First-principles data

When AlBN2 (P-6m2) is calculated with SCAN, the calculated E_gap is 2.8 eV.
When Ge3 N8 Si3 (C2) (+2% biaxial strain in the (010) plane) is calculated with PBEsol, the calculated E_gap is 2.7 eV.
When Ge1 O2 Sn1 (P4/nmm) is calculated with HSE06, the calculated E_gap is 1.2 eV.
When orthorhombic ZnGeN2 (Pna21) is calculated with HSE06@PBE, the calculated E_gap is 3.0 eV. Experimentally, ZnGeN2 (Pna21) has a band gap of 3.3 eV (approximate value).